Simulation summary

At the r²SCAN level, Hg₂As₃Br (C2/c, #15) shows a ΔEf of -0.21 eV atom⁻¹.
According to r²SCAN, Ce₆YO₁₂ (R3̄, #148) has a ΔEf of -3.76 eV atom⁻¹.
According to r2SCAN+U, CrTi2O6 (C2/m) has a ΔEf of -2.76 eV atom⁻¹.
According to r2SCANh, Zn₁₂HfGe₅O₂₄ (P1, #1) has a ΔEf of -1.88 eV atom⁻¹.
At the HSE level, Be₂Si₂AsP₃ (C2, #5) shows a ΔEf of -0.41 eV atom⁻¹.
At the r2SCAN+U level, LiNiBO₃ (C2/c, #15) shows a ΔEf of -2.11 eV atom⁻¹.
According to r2SCAN+rVV10, CdSbO2F (P21/m) has a ΔEf of -1.75 eV atom⁻¹.
At the r2SCAN+rVV10 level, CsNi₂Se₂ (I4/mmm, #139) shows a ΔEf of -0.65 eV atom⁻¹.